Simulation summary

PBEsol gives the (010) surface of MgY3Ir2RhZn2 [Amm2] (6.2 Å film) a work function Φ of 3.24 eV.
HSE06 predicts that the (110) facet of Ca3MgIn4 [P4/mmm] (5.3 Å slab) has a theoretical energy gap of 0.00 eV.
PBEsol gives Ta2IrAl3 [P63/mmc] a B0 of 199 GPa.
In the lab, undoped MgSe (zincblende, F-43m) shows a band gap of 4.0 eV. HSE06 predicts that a Bi-on-Se substitution (BiSe) in zincblende magnesium selenide (on 1 of 27 sublattice sites) has a theoretical largest eigenvalue gap in the neighborhood of the Fermi level of 1.299 eV, a total spin moment per cell of 1 μB and a maximum spin magnetic moment on a single atom of 0.343 μB.
Experimentally, undoped GeO2 (rutile, P42/mnm) has a band gap of 4.68 eV. HSE12 predicts that an Ir-on-Ge substitution (IrGe) in α-cristobalite germanium(IV) oxide (on 1 of 8 sublattice sites) has a theoretical largest eigenvalue gap in the neighborhood of the Fermi level of 3.238 eV, a theoretical highest occupied to lowest unoccupied eigenvalue gap of 3.238 eV, a total spin moment per cell of 3 μB and a maximum spin magnetic moment on a single atom of 1.956 μB.
HSE06 gives CaIrIn2 [Cmcm] (remark: doubtful: it includes the strain energy of another functional's geometry) a heat of formation of -0.53 eV per atom.
HSE06 predicts that Sc9Bi3C2N [P-3m1] has a DOS near EF (about ±0.4 eV) of 0.585 states/eV per atom and an energy of mixing ΔE_mix (reference states: Sc3BiN and Sc3BiC, both in space group Pm-3m) of -1.435 meV atom⁻¹.
vdW-DF-cx predicts that Ta2NbVO10 [Amm2] has a theoretical largest eigenvalue gap in the neighborhood of the Fermi level of 2.012 eV and a theoretical highest occupied to lowest unoccupied eigenvalue gap of 2.012 eV.
LDA gives Sc3In5 [Cmmm] a DOS near EF (about ±0.4 eV) of 0.655 states/eV per atom.
r2SCAN predicts that the (10-11) facet of Sc3Zr2N4 [R-3m] (5.5 Å slab) has a work function Φ of 3.54 eV.
PBEsol gives a Na-on-Mo substitution (NaMo) in molybdenum monophosphide [P3m1] (on 1 of 18 sublattice sites) a DOS near EF (about ±0.4 eV) of 0.389 states/eV per atom.
PET-OMat-S (machine-learned potential) gives a neutral Cd self-interstitial (Cd(i)) in tetrapotassium cadmium hexachloride [R-3c] (44-atom supercell, elemental reference states) a defect formation energy of 1.84 eV.
BEEF-vdW gives Mn2FeB2 [P4/mbm] a DOS near EF (about ±0.2 eV) of 0.720 states/eV per atom, a spin polarization P close to the Fermi level of 24.39 % and a maximum spin magnetic moment on a single atom of 1.754 μB.
PET-OMat-S (machine-learned potential) gives ordered PtSe0.5S1.5 [P-3m1] (remark: doubtful: it includes the strain energy of another functional's geometry) a heat of formation of -0.37 eV per atom.
r2SCAN+SOC gives the (11-20) facet of LaTaSi3 [P63/mmc] (12.4 Å slab) a work function Φ of 4.39 eV.
PET-MAD-S 1.6 (machine-learned potential) gives WRuGe2 [Fm-3m] a B0 of 196 GPa.
r2SCAN predicts that a Ge-on-Ni substitution (GeNi) in L12 PtNi3 (on 1 of 24 sublattice sites) has a DOS near EF (about ±0.4 eV) of 1.097 states/eV per atom, a spin polarization P close to the Fermi level of -70.90 %, a total spin moment per cell of 21.33 μB and a maximum spin magnetic moment on a single atom of 0.933 μB.
PBEsol predicts that Ti6ZnBi [Pm-3] has a DOS near EF (about ±0.4 eV) of 1.373 states/eV per atom.
r2SCAN+D3(BJ) predicts that a free-standing 2D crystal of Hf2VS6 [R-3] (2-layer slab) has a work function Φ of 6.31 eV.
HSE06 gives Ti5RhCo4 [P4/mmm] a theoretical energy gap of 0.00 eV.
BEEF-vdW gives the (100) facet of MgPdAu6 [I4/mmm] (10.0 Å slab) (remark: doubtful: it includes the strain energy of another functional's geometry) a specific surface energy of 0.98 J m-2.
r2SCAN predicts that a (010) slab of Mg5CdS6 (film thickness ~11 Å, {110}-oriented with respect to the parent cubic axes) has an electron affinity χ of 3.09 eV.
BLYP predicts that the (100) facet of ZrPd6Au2 [C2/m] (16.8 Å slab) (remark: doubtful: it includes the strain energy of another functional's geometry) has a specific surface energy of 1.02 J m-2.
PBEsol gives NbW4Mo [C2/m] (remark: without LO-TO splitting) a highest phonon wavenumber at q = 0 (without LO–TO splitting) of 272 cm⁻¹.